crystal, space group, functional, remark, hole eff. mass (directional harmonic avg.) [m_e]
MgGePAs, I2_12_12_1, r2SCAN, -, 0.258
NbSe2Cl2, P-1, LDA, doubtful, 2.208
Sc2AlNbO7, Cm, vdW-DF3-opt1, doubtful, 3.304
ScOCl, Pmmn, SG4, -, 0.925